{"formula": "orthorhombic Cs₂ZnSi", "sg": "Cmcm", "xc": "r²SCAN", "density ρ [g/cm^3]": 3.92, "ΔE vs. competing phases [meV/atom]": 15, "E_coh [eV atom⁻¹]": 1.96}
{"formula": "monoclinic CsCo₂F₇", "sg": "P2/c", "xc": "r²SCAN+U", "density ρ [g/cm^3]": 4.29}